Simulation summary

orthorhombic Cs2 F5 H1 V2 (space group Ama2), transition: Néel; r2SCAN+U fit to orders, Monte Carlo; Néel temperature by the fit to orders: 84 K
tetragonal Cu1 Fe1 O2 (space group I-42d); r2SCAN+U; density: 5.36 g/cm³ [measured: Cu1 Fe1 O2 (delafossite, R-3m): density = 5.41 g/cm³]